Calculated properties

ZrTaPt [P4/nmm]; PBEsol; volume per atom 18.6 Å^3/atom
Al3NP2 [P3m1], -2% biaxial strain in the (0001) plane; PBEsol (remark: without LO-TO splitting); ω_max(Γ) 667 cm⁻¹
Li₂SnGeS₄ [I-42m]; HSE06; enthalpy of formation -0.81 eV per atom
SrCaZrPbO₆ [R3], +1.6% uniaxial strain along [1-100]; r²SCAN; energy relative to the unstrained structure 2.031 meV per atom; σ (uniaxial, tension positive) 2.895 GPa